DFT results

r2SCAN meta-GGA predicts that Sn3Ca4GeN8 (No. 166) has an rms displacement of Ca along c at 298 K of 0.073 Å, a root mean square atomic displacement (Ca, ⊥ c, 298 K) of 0.068 Å, an rms displacement of Sn along c at 298 K of 0.058 Å, a root mean square atomic displacement (Sn, ⊥ c, 298 K) of 0.056 Å, an rms displacement of Ge along c at 298 K of 0.079 Å and a root mean square atomic displacement (Ge, ⊥ c, 298 K) of 0.079 Å. r2SCAN meta-GGA predicts that LiNa3P2O7 (No. 20) has an RMS atomic displacement (Na, a axis, 298 K) of 0.113 Å, an rms displacement of Na along the b axis at 298 K of 0.165 Å, an rms displacement of Na along c at 298 K of 0.140 Å, an RMS atomic displacement (Li, a axis, 298 K) of 0.125 Å, an rms displacement of Li along the b axis at 298 K of 0.109 Å and an rms displacement of Li along c at 298 K of 0.112 Å. r2SCAN+U gives LuTiO3 (Pnma) an RMS atomic displacement (Lu, a axis, 298 K) of 0.062 Å, an rms displacement of Lu along the b axis at 298 K of 0.079 Å, an rms displacement of Lu along c at 298 K of 0.071 Å, an RMS atomic displacement (Ti, a axis, 298 K) of 0.059 Å, an rms displacement of Ti along the b axis at 298 K of 0.062 Å and an rms displacement of Ti along c at 298 K of 0.060 Å. r2SCAN meta-GGA gives Zn2Cu2Ca3As4 (No. 164) an rms displacement of As along c at 298 K of 0.097 Å and a root mean square atomic displacement (As, ⊥ c, 298 K) of 0.082 Å. r2SCAN meta-GGA gives CaGeIrO6 (No. 163) an rms displacement of Ca along c at 298 K of 0.073 Å, a root mean square atomic displacement (Ca, ⊥ c, 298 K) of 0.086 Å, an rms displacement of Ge along c at 298 K of 0.078 Å, a root mean square atomic displacement (Ge, ⊥ c, 298 K) of 0.061 Å, an rms displacement of Ir along c at 298 K of 0.072 Å and a root mean square atomic displacement (Ir, ⊥ c, 298 K) of 0.055 Å. r2SCAN+rVV10 gives Bi2Mn2Ca (No. 164) an rms displacement of Ca along c at 298 K of 0.119 Å, a root mean square atomic displacement (Ca, ⊥ c, 298 K) of 0.124 Å, an rms displacement of Mn along c at 298 K of 0.115 Å, a root mean square atomic displacement (Mn, ⊥ c, 298 K) of 0.123 Å, an rms displacement of Bi along c at 298 K of 0.107 Å and a root mean square atomic displacement (Bi, ⊥ c, 298 K) of 0.112 Å. r2SCAN meta-GGA gives Cu3Ni (No. 65) an RMS atomic displacement (Ni, a axis, 298 K) of 0.072 Å, an rms displacement of Ni along the b axis at 298 K of 0.072 Å, an rms displacement of Ni along c at 298 K of 0.074 Å, an RMS atomic displacement (Cu, a axis, 298 K) of 0.074 Å, an rms displacement of Cu along the b axis at 298 K of 0.074 Å and an rms displacement of Cu along c at 298 K of 0.074 Å. r2SCAN meta-GGA predicts that Sr2CaB2O6 (No. 12) has an RMS atomic displacement (Sr, a axis, 298 K) of 0.075 Å, an rms displacement of Sr along the b axis at 298 K of 0.094 Å, an rms displacement of Sr along c at 298 K of 0.094 Å, an RMS atomic displacement (Ca, a axis, 298 K) of 0.076 Å, an rms displacement of Ca along the b axis at 298 K of 0.076 Å and an rms displacement of Ca along c at 298 K of 0.079 Å.